First-principles data

| formula | space group | case | theory | remark | result |
|---|---|---|---|---|---|
| InGa7Se4S4 | Pm | neutral vacancy on the selenium sublattice (V_Se) (site 2 of 4), cell size N_atoms = 32 | r²SCAN+D3(BJ)-ATM | - | calculated widest gap near the Fermi level 0.606 eV; calculated gap between filled and empty levels 0.606 eV |
| BaNi4O8 | R-3m | S substituting for Ni (site 1 of 2), 1 in 8 | DFT (r2SCAN) | doubtful: it includes the strain energy of another functional's geometry | substitution energy -0.08 eV |
| AgCu7 | Fmmm | gold atom occupying a copper lattice site (Au_Cu) (site 2 of 3), 1/28 substitution | vdW-DF2 | doubtful: it includes the strain energy of another functional's geometry | substitution energy -0.06 eV |
| Ag3NbSe2Te2 | Cmm2 | neutral silver-on-niobium antisite defect (Ag_Nb), cell size N_atoms = 32 | WC | doubtful: the moment doesn't fit the electron count, so bands are partly filled on this k-mesh | calculated widest gap near the Fermi level 0.914 eV; calculated gap between filled and empty levels 0.000 eV |
| ZrNbW4 | F-43m | hafnium atom occupying a zirconium lattice site (Hf_Zr), 1/4 substitution | DFT (r2SCAN) | - | density of states within about 0.4 eV of the Fermi level 0.518 states/eV per atom |
| NiSn6Bi | C2/m | - | DFT (r2SCAN) | - | formation energy 0.09 eV/atom |
| LiScIrSb | F-43m | - | HISS | - | calculated band gap 1.57 eV |
| VMoN2 | P-6m2 | (11-20) surface, 7.0 Å film | PBEsol+DMFT | - | calculated band gap 0.00 eV |
| Pd2PtGe2 | Cmc2_1 | (100) surface plane, 7.6 Å slab | HSEsol | doubtful | density of states within about 0.2 eV of the Fermi level 0.270 states/eV per atom |
| CePd2Si2 | I4/mmm | (100) surface, 8.3 Å film | DFT (PBEsol) | - | surface energy 1.71 J/m2 |
| SrCa4Ag2 | P2_1/m | (100) surface plane, 7.7 Å slab | DFT (r2SCAN) | - | calculated band gap 0.00 eV |
| Zn2AlTe4 | P-42m | cadmium atom occupying an aluminum lattice site (Cd_Al), 1/4 substitution | DFT (PBEsol) | - | density of states within about 0.4 eV of the Fermi level 0.568 states/eV per atom |
| La2RuSi | R3m | (11-20) surface, 8.4 Å film | hybrid DFT (HSE06) | doubtful: it includes the strain energy of another functional's geometry | surface energy 0.94 J/m2 |
| SrGaTaO5 | C2/c | - | DFT (r2SCAN) | - | formation energy -2.95 eV/atom |
| YZnRhGe2 | I-4m2 | (100) surface plane, 6.0 Å slab | DFT (PBEsol) | doubtful | density of states within about 0.2 eV of the Fermi level 0.575 states/eV per atom |
| MgPt5Pd2 | C2/m | - | DFT (PBEsol) | - | density of states within about 0.4 eV of the Fermi level 0.977 states/eV per atom |
| V2Rh3 | Immm | - | r²SCAN+SOC | - | formation energy -0.38 eV/atom |
| HfTi2C3 | I4/mmm | - | DFT (PBEsol) | - | density of states within about 0.2 eV of the Fermi level 0.141 states/eV per atom; shear modulus (Hill average) 183.9 GPa; Young's modulus (Hill average) 444.6 GPa; elastic constant C11 496.3 GPa; elastic constant C12 150.3 GPa; elastic constant C13 112.1 GPa |
| Nb2Ni | I4/mcm | (100) surface plane, 12.3 Å slab | SevenNet-0 (machine-learned potential) | - | surface energy 2.27 J/m2 |
| NbW3Se8 | Pmm2 | I substituting for Se (site 2 of 4), 1 in 16 | SG4 | - | density of states within about 0.4 eV of the Fermi level 0.267 states/eV per atom |
| Ag2SnTiS4 | Pmn21 | - | r²SCAN+D3(BJ) | - | formation energy -0.72 eV/atom |
| IrSnS4 | P2/m | - | r²SCAN-L | doubtful: it includes the strain energy of another functional's geometry | formation energy -0.45 eV/atom |
| TaW3S3Se5 | Cm | neutral Ta-on-W antisite (next to 1 S and 5 Se), 24-atom cell | r²SCAN+rVV10 | - | mean outward shift of the defect site's first shell of neighbours 0.025 Å; largest shift of a host atom 0.042 Å |
| SnMoS3Se | C2/m | 2D form, number of layers: 2 | HISS | - | calculated band gap 0.00 eV |
| ScNiAlO4 | Imma | neutral vacancy on the aluminum sublattice (V_Al), cell size N_atoms = 28 | PBEsol+SOC | not the ground state | net spin moment of the cell 5.004 μB; largest spin moment on one atom 1.038 μB; largest orbital moment on one atom, in size 0.125 μB |
| CaTi2N3 | Immm | (010) surface plane, 4.1 Å slab | DFT (PBEsol) | - | surface energy 1.42 J/m2 |
| MoNiAu2 | P4mm | (110) surface plane, 5.8 Å slab | DFT (PBEsol) | - | work function 4.92 eV |
| Nb3WV2C6 | Pm | neutral vacancy on the vanadium sublattice (v_V) (site 1 of 2), cell size N_atoms = 24 | HISS | - | density of states within about 0.4 eV of the Fermi level 0.275 states/eV per atom |
| WMo2Al | P4_2/mmc | tantalum atom occupying a tungsten lattice site (Ta_W), 1/8 substitution | DFT (r2SCAN) | - | lattice constant a 4.941 Å; lattice constant c 5.007 Å; mean distance from the doped site to its 14 nearest neighbours 2.891 Å; change in volume per atom 0.484 % |
| TbPtP | P-6m2 | (11-20) surface plane, 10.2 Å slab | PET-OMat-S (machine-learned potential) | - | surface energy 1.35 J/m2 |
| SrPtZn | P-6m2 | (11-20) surface plane, 4.3 Å slab | DFT (r2SCAN) | - | surface energy 0.85 J/m2 |
| Pd8In | I4/mmm | (110) surface plane, 5.9 Å slab | hybrid DFT (HSE06) | - | work function 4.99 eV |